DFT results

Compound & Symmetry & Method & Formation energy [eV/atom] \\
\hline
orthorhombic Fe3 O8 Zr1 & Immm, #71 & r2SCAN & -1.90 \\
tetragonal Br1 Ga1 O3 Sr2 & P4/nmm, #129 & r2SCAN & -2.64 \\
LaIn3S6 & P21/m & r2SCAN & -1.18 \\
Na2Ni7O14 & P-1 & r2SCANh & -1.14 \\
monoclinic Ir7 Ru5 & Cm, #8 & r2SCAN & -0.03 \\
orthorhombic Al8 Cd1 In8 O32 Zn7 & Fmm2, #42 & r2SCANh & -2.26 \\
trigonal Ba7 O48 Rb1 Ru16 & P-31m, #162 & r2SCAN & -1.60 \\
rhombohedral Cl1 Cu1 O2 Sr2 & R-3m, #166 & r2SCAN & -2.38 \\